atomic O adsorbed on graphite(0001), coverage 0.77 per nm²
functional: r2SCAN+rVV10
shortest bond from adsorbate O to surface C: 1.45 Å